Computed values

crystal & space group & system & method & remark & electron affinity [eV] \\
\hline
ordered W$_{0.2}$Mo$_{0.8}$S$_{0.8}$Se$_{1.2}$ & - & Te at the Se position ($\mathrm{Te_{Se}}$) (site 1 of 6) in a sheet, site fraction 1/12 & LDA & doubtful & 4.35 \\
Cd$_{3}$Cl$_{2}$O$_{2}$ (001) & No. 14 & 8.9 Å thick film & EV93 & - & 3.91 \\
Se$_{2}$Te & No. 166 & nanosheet, layer count 2 & rVV10 & - & 5.46 \\
KNaZnO2 & C2/c & (001) surface, 6.7 Å film & LDA & - & 2.52 \\